C12H12Cl4N2O4 [C2/c, #15] was studied in r2SCAN meta-GGA, where its r2SCAN gap without SOC equals 4.04 eV.

K2BaSbF [P4/mmm] was studied in r2SCAN meta-GGA, where its r2SCAN gap without SOC equals 0.94 eV.

K4CuAuSb2 [C2/m, #12] was studied in r2SCAN meta-GGA, where its r2SCAN gap without SOC equals 1.27 eV.

BaCa2MgSi2O8 [P-3, #147] was studied in r2SCAN meta-GGA, where its r2SCAN gap without SOC equals 6.01 eV.

Within r2SCAN meta-GGA, Fr2KRhF6 [Fm-3m] is found to have a r2SCAN gap without SOC of 2.73 eV.

Within r2SCAN meta-GGA, Ba2BeZrS5 [Cmc21, #36] is found to have a r2SCAN gap without SOC of 1.25 eV.

Within r2SCAN meta-GGA, K2BiWO4(PO4) [Ibca, #73] is found to have a r2SCAN gap without SOC of 4.50 eV.

Within r2SCAN meta-GGA, Na2AsS3 [C2/m, #12] is found to have a r2SCAN gap without SOC of 2.31 eV.

Within r2SCAN meta-GGA, ReNCl4 [I4] is found to have a r2SCAN gap without SOC of 1.15 eV.

NaTh2P3 [Immm] was studied in r2SCAN meta-GGA, where its r2SCAN gap without SOC equals 0.62 eV.

Within r2SCAN meta-GGA, RbHfF5 [Cmce, #64] is found to have a r2SCAN gap without SOC of 7.53 eV.

Ca2InGaTe5 [Cmc21, #36] was studied in r2SCAN meta-GGA, where its r2SCAN gap without SOC equals 0.81 eV.

Within r2SCAN meta-GGA, Ca2TeSe [P4/mmm, #123] is found to have a r2SCAN gap without SOC of 2.11 eV.

Within r2SCAN meta-GGA, C4H16Br6N2Sn [Pnnm, #58] is found to have a r2SCAN gap without SOC of 2.13 eV.

Cs2BaCu2Cl6 [C2/m] was studied in r2SCAN meta-GGA, where its r2SCAN gap without SOC equals 2.86 eV.

C6H18F4GeP2 [P21/c, #14] was studied in r2SCAN meta-GGA, where its r2SCAN gap without SOC equals 5.94 eV.

Within r2SCAN meta-GGA, Ra2BiTaO6 [C2/m] is found to have a r2SCAN gap without SOC of 3.09 eV.

Within r2SCAN meta-GGA, SbB2O4F [P32] is found to have a r2SCAN gap without SOC of 4.82 eV.

Na4AgAt5 [R-3m] was studied in r2SCAN meta-GGA, where its r2SCAN gap without SOC equals 2.26 eV.

CH3I [Pnma, #62] was studied in r2SCAN meta-GGA, where its r2SCAN gap without SOC equals 3.71 eV.

Within r2SCAN meta-GGA, NaLa2PaN4 [Fmm2, #42] is found to have a r2SCAN gap without SOC of 0.66 eV.

KNa2BiCl6 [R3, #146] was studied in r2SCAN meta-GGA, where its r2SCAN gap without SOC equals 4.52 eV.

Within r2SCAN meta-GGA, Fr2NaTlF6 [Fm-3m, #225] is found to have a r2SCAN gap without SOC of 4.27 eV.

Within r2SCAN meta-GGA, CaSe2O6 [P21/c, #14] is found to have a r2SCAN gap without SOC of 3.97 eV.

Within r2SCAN meta-GGA, 1:2 ordered perovskite barium calcium tantalate is found to have a r2SCAN gap without SOC of 3.86 eV.

NaAlAs2O7 [P21/c] was studied in r2SCAN meta-GGA, where its r2SCAN gap without SOC equals 3.94 eV.

Within r2SCAN meta-GGA, KNbBr6 [C2/c] is found to have a r2SCAN gap without SOC of 1.67 eV.

lithium orthotitanate [Cmcm, #63] was studied in r2SCAN meta-GGA, where its r2SCAN gap without SOC equals 5.20 eV.

Within r2SCAN meta-GGA, C6H14Ge3N2O6 [P21212, #18] is found to have a r2SCAN gap without SOC of 4.39 eV.

Within r2SCAN meta-GGA, LiZnBr3 [P21/m, #11] is found to have a r2SCAN gap without SOC of 4.06 eV.

Within r2SCAN meta-GGA, Sr4GeP4 [P-43n, #218] is found to have a r2SCAN gap without SOC of 1.34 eV.

NaGa(CO3)2 [R-3, #148] was studied in r2SCAN meta-GGA, where its r2SCAN gap without SOC equals 4.64 eV.